pyrite-type IrO2(110) surface, 8.6-Å-thick slab
functional: r²SCAN+D3(BJ)-ATM
surface energy per unit area: 2.49 J/m2

SnSiGeC3 (space group Cm, No. 8)
functional: DFT (PBEsol)
heat of formation: 0.39 eV/atom

InGaAl2Sb4 (space group Pm, No. 6), substitutional Ge impurity at the Al site (site 1 of 2), 1 out of 8
functional: PET-OMat-S (machine-learned potential)
substitutional energy: 0.76 eV

half-Heusler TiPtGe, substitutional Co impurity at the Pt site, 1 out of 8
functional: DFT (PBE)
substitutional energy: 1.03 eV